DFT results

rev-vdW-DF2//r²SCAN+rVV10 predicts that the reaction O-WCl4* + H2O → O-WCl3(OH)* + HCl (co-reactant's ligand exchange; following O-H* + WCl5 → O-WCl4* + HCl; the grafted W is bonded to one O of the surface) on α-Al2O3(0001), hydroxylated, 15.3 bridging OH groups/nm² (in-plane supercell area 1.37 nm²) (remark: not checked against measurements) has an adsorption energy of the reactant before it reacts (negative values mean binding) of -0.60 eV, an E_rxn (separated products vs. separated reactants) of 0.23 eV, a reaction energy from separated reactants to separated products, best site found of 0.08 eV, an E(adsorbed products) − E(separated reactants), before desorption of -0.29 eV and a product desorption energy of 0.52 eV.
RPBE//r²SCAN+rVV10 gives the reaction Sn-O-H* + Sn(NMe2)4 → Sn-O-Sn(NMe2)3* + HNMe2 (next cycle's ligand exchange; following O-H* + SnCl4 → O-SnCl3* + HCl and then O-SnCl3* + H2O → O-SnCl2(OH)* + HCl and then O-SnCl2(OH)* + H2O → O-SnCl(OH)2* + HCl and then O-SnCl(OH)2* + H2O → O-Sn(OH)3* + HCl; the grafted Sn is bonded to one O and one OH of the surface) on α-cristobalite SiO2(101) at a hydroxyl coverage of 4.9 nm⁻² (one OH per silanol Si) (A_cell = 1.63 nm²) (remark: not checked against measurements; the starting surface has a lower form) a ΔE_ads of the pre-reaction complex (negative when bound) of 0.27 eV, an energy of reaction ΔEr (reactants and products both separated) of -0.24 eV, an overall reaction energy at the most favourable site found (isolated reactants → isolated products) of -0.54 eV, an energy of reaction with all products still adsorbed, relative to the isolated reactants of -0.58 eV and a gaseous product desorption energy of 0.34 eV.
RPBE//r²SCAN+rVV10 predicts that the reaction PCl3(g) → PCl2* + Cl* (dissociative adsorption; PCl2 goes to the Si adatom and Cl to the Si rest atom) at an adatom and the nearest rest atom (bare Si and bare Si) on adatom-reconstructed clean Si(111)-2×2 (in-plane supercell area 1.54 nm²) (remark: not checked against measurements) has an adsorption energy of the reactant before it reacts (negative values mean binding) of 0.18 eV and a ΔE_rxn from the separated reactants to the product of -1.94 eV.
RPBE//r²SCAN+rVV10 gives the etch step (*N)(*O)2Si(NH2) + HF(g) → (*N)(*O)2SiF + NH3(g) (HF replacing NH2) on amorphous Si2N2O terminated with 1.7 NH2, 3.4 OH and 3.4 NH groups per nm² (at the Si atom initially bonded to two O (1.63, 1.64 Å) and two N (1.71, 1.72 Å), 1.71 Å bond cleaved, 1.18 nm² surface cell) (remark: not checked against measurements; one patch of a glass that a learned potential made; one site of one small amorphous model; the surface is metastable, as it has a lower form) a ΔE_ads prior to reaction (< 0 when bound) of -0.61 eV.
HSE06-D3(BJ)//r²SCAN+rVV10 with a ωB97M-V cluster correction gives the etch step (*Ge)(*GeF)2GeF + HF(g) → (*GeF)2GeF2 + *GeH (HF breaking the Ge-Ge back bond) on Ge(110) surface with each topmost Ge atom bonded to one F atom (A_cell = 1.36 nm²) (remark: not checked against measurements) a ΔE_ads prior to reaction (< 0 when bound) of -0.33 eV and a reaction energy ΔEr (product relative to isolated reactants) of 0.10 eV.
HSE06-D3(BJ)//r²SCAN+rVV10 gives the etch step H2O2(g) → H2O (near the surface, with no covalent bond to it) + O (on its neighbour Si and a further Si), with the surface's Si-Si parted (the first reaction of H2O2 near the Ge-Si back bond of (*Si)2(*SiH)GeH) on Si0.5Ge0.5(100)-(2×1), with one H on each dimer atom (near the site: one Si atom starts bonded to Si at 2.35, Ge at 2.38, Ge at 2.40, Ge at 2.41 Å, 1.22 nm² cell) (remark: not checked against measurements; one random arrangement of the alloy) a ΔE_ads before reaction (negative if bound) of -0.27 eV and a ΔE from the separated reactants to the product of -4.91 eV.
rev-vdW-DF2//r²SCAN+rVV10 predicts that the reaction N-GaMe2* + N2H4 → N-GaMe(NHNH2)* + CH4 (co-reactant's ligand exchange; following N-H* + GaMe3 → N-GaMe2* + CH4; the grafted Ga is bonded to one N and one NH2 of the surface) on β-Si3N4(0001) with 6.0 NH2 and 6.0 NH per nm² (1.50 nm² cell) (remark: not checked against measurements) has a ΔE_ads of the pre-reaction complex (negative when bound) of -0.54 eV, an energy of reaction ΔEr (reactants and products both separated) of -0.65 eV, an overall reaction energy at the most favourable site found (isolated reactants → isolated products) of -1.10 eV, an energy of reaction with all products still adsorbed, relative to the isolated reactants of -0.81 eV and a gaseous product desorption energy of 0.16 eV.
rev-vdW-DF2//r²SCAN+rVV10 gives the reaction SiH2Cl2 → SiH2Cl* + Cl* (dissociative adsorption) on bare wurtzite ZnO(10-10) (1.34 nm² cell) (remark: not checked against measurements; includes a rearrangement of the surface) a ΔE_ads of the pre-reaction complex (negative when bound) of -2.41 eV.